First-principles data

Calculations on K2TaAlO6 in Fm-3m (-1.5% uniaxial strain along [001]) with r²SCAN+SOC yield a density of electronic states g(E) within roughly 0.2 eV on either side of the Fermi level of 0.584 states/eV per atom, an energy relative to the unstrained structure of 2.267 meV per atom and a σ (uniaxial, tension positive) of -4.205 GPa.

Calculations on Mo3B4 in No. 71 with HSE yield a B0 of 336 GPa.

With DFT-LDA, we obtain for RhNaCs2F6 in No. 225 (remark: doubtful) a directional harmonic mean hole mass ⟨1/mh*⟩⁻¹ of 8.073 m_e.

With r²SCAN, we obtain for AlPt2Nb in No. 225 an atomic volume of 16.0 A^3/atom.